Calculated properties

- IrPd3 (space group I4/mmm, No. 139), (1 0 0) face, 7.8 Å thin film: r²SCAN surface formation energy 1.98 J m-2
- D022 TaAl3, Ti at the Al position (site 1 of 2), dopant: Ti, 6.67%: r²SCAN unit-cell edge length a 3.871 Å, unit cell dimension c 8.437 Å, ⟨d_NN⟩ (dopant site, 12-fold coordination) 2.834 Å, volume change per atom 1.054 %
- Ru2Ni3Al5 (space group Cmmm, No. 65), (1 0 0) face, 6.1 Å thin film: GGA-PBEsol WF 4.86 eV
- MAX-phase Ti2GaC, Sn at the Ga position, 1 in every 8 substituted: r²SCAN ΔE_sub -0.13 eV
- Fe2Co2Ge (space group R-3m, No. 166), (0001) face, 8.2 Å thin film: PBEsol+DMFT calculated band-gap energy 0.00 eV
- SrPdF6 (space group R-3m, No. 166), (11-20) face, 14.5 Å thin film: HSE calculated smallest valence-to-conduction band gap at the same k-point 4.171 eV
- Ta2CrS5Se (space group Cm, No. 8), Bi at the Se position, 1 in every 4 substituted: r²SCAN+D3(BJ) ΔE_sub 1.81 eV
- MnSb2O6 (space group P-31m), (11-20) surface, 7.8 Å film: HSE12s E_vac − E_CBM 5.68 eV
- Ti3Co2Al (space group P4/mmm), (110) surface, 8.0 Å film: r²SCAN (remark: doubtful) WF 4.22 eV
- purple plague (AuAl2), Cd at the Au position, 1 in every 8 substituted: SOGGA11 density of states N(E) averaged over approximately E_F ± 0.4 eV 0.281 states/eV per atom
- Ru2CuAl3 (space group P4/nmm, No. 129), (1 0 0) face, 4.2 Å thin film: r²SCAN+SOC surface formation energy 2.07 J m-2
- wolframite-type InNbO4, Ag at the In position, dopant: Ag, 25%: DD-RSH-CAM largest atomic spin magnetic moment 0.944 μB
- RhTe6Br3 (space group R-3c, No. 167), I at the Br position, 1 in every 12 substituted: HSE06+D3(BJ) calculated largest gap near E_F 1.681 eV, calculated energy gap between occupied and unoccupied states 1.681 eV
- Cu2Al5, (101) film, about 8 Å thick, with Pt for the outermost Cu: HSE density of states N(E) averaged over approximately E_F ± 0.2 eV 0.313 states/eV per atom
- MgLaPt (space group P31m, No. 157), neutral vacancy on the Mg sublattice, cell size N_atoms = 27: HSE density of states N(E) averaged over approximately E_F ± 0.4 eV 0.606 states/eV per atom
- AuCu5 (space group Cmmm, No. 65), neutral vacancy on the Au sublattice, Au-rich environment, 36 atoms per supercell: PET-MAD-S 1.6 (machine-learned potential) ΔE_f 1.62 eV
- Rb2PdH6 (space group Fm-3m), neutral Rb interstitial, 36-atom cell, from the pure elements: MS-B86bl (remark: doubtful: it includes the strain energy of another functional's geometry) ΔE_f 1.19 eV
- stannite Cu2ZnGeS4, As at the Ge position, 1 in every 5 substituted: DD-r²SCANH calculated energy gap between occupied and unoccupied states 0.789 eV, net spin magnetization integrated over the cell 1 μB, largest atomic spin magnetic moment 0.136 μB
- GeSb2Te4 (space group Pbam, No. 55), 2D sheet, 2-layer: r²SCAN+rVV10 E_vac − E_CBM 3.96 eV
- HfZr3S6Se2 (space group P2/m, No. 10), Lu at the Zr position (site 3 of 3), 1 in every 6 substituted: GGA-PBEsol (remark: doubtful: it includes the strain energy of another functional's geometry) ΔE_sub 0.20 eV
- Na2In2SiS6 (space group Cc), neutral Na vacancy (5-fold site), 44-atom cell: HSE calculated largest gap near E_F 2.123 eV, calculated energy gap between occupied and unoccupied states 1.225 eV, net spin magnetization integrated over the cell 1 μB, largest atomic spin magnetic moment 0.378 μB [expt.: undoped Na2In2SiS6 (monoclinic, Cc): band gap 3.27 eV]
- Sc8CAs3S3 (space group R-3m, No. 166), Ge at the As position, 1 in every 6 substituted: r²SCAN unit-cell edge length a 7.429 Å, unit cell dimension c 18.45 Å, ⟨d_NN⟩ (dopant site, 6-fold coordination) 2.652 Å, volume change per atom 0.300 %
- CoAu2CuSn4 (space group P3m1, No. 156), (11-20) face, 4.1 Å thin film: HSE WF 4.40 eV
- YCoF5 (space group C2/c): SOGGA (remark: doubtful) calculated largest gap near E_F 0.726 eV